DFT results

In experiments on ZrO2 (monoclinic, P21/c), the mean surface energy is 3.4 J/m² (surface enthalpy, anhydrous surface, averaged over facets, calorimetry on nanoparticles). Within r²SCAN, the orthorhombic-II ZrO2 (010) surface is found to have a surface energy γ of 1.41 J m-2.

AlNi4PSe4 (space group R3m) was studied in r2SCAN+rVV10, where its formation energy per atom equals -0.55 eV per atom.

MnAlSi (space group P4/nmm) was studied in r²SCAN, where its density equals 5.11 g/cm^3, its energy above the lowest-energy combination of other phases equals -51 meV per atom and its cohesive energy equals 4.15 eV per atom.

Within derived from diffusion Monte Carlo on cohesion (with LDA's fixed nodes) and from the RPA on formation and cohesion (on r2SCAN's orbitals), O-form P2O5 is found to have a RPA underbinding in the cohesive energy of 0.30 eV per atom.

Within r²SCAN, Sc2GaB2 (space group C2/m) is found to have a density of 4.28 g/cm^3, an energy above the lowest-energy combination of other phases of 68 meV per atom, a cohesive energy of 5.40 eV per atom and an electronic DOS g(EF) of 0.45 per eV per atom.

B5C2 (space group Aea2) was studied in AFQMC on cohesion (against r2SCAN), where its change in cohesive energy on going from DFT to auxiliary-field QMC equals -0.16 eV per atom.

Co2Hf2NbN5 (space group C2/m) was studied in r²SCAN, where its density equals 9.91 g/cm^3, its energy above the lowest-energy combination of other phases equals 86 meV per atom, its cohesive energy equals 6.33 eV per atom and its electronic DOS g(EF) equals 0.09 per eV per atom.

Within r2SCAN+rVV10, Pd2S (space group I-42d) is found to have a formation energy per atom of -0.18 eV per atom.